DFT results

initially clean GaN(10-10) after adsorption of 8.1 Cl atoms per nm², 0.99 nm² supercell | HSE06//r2SCAN+rVV10 (remark: a rebuilt layer, which a real surface needn't reach) | valence band maximum of the slab's upper half relative to vacuum -7.79 eV | lowest unoccupied state in the upper half of the slab, referenced to the vacuum level -4.26 eV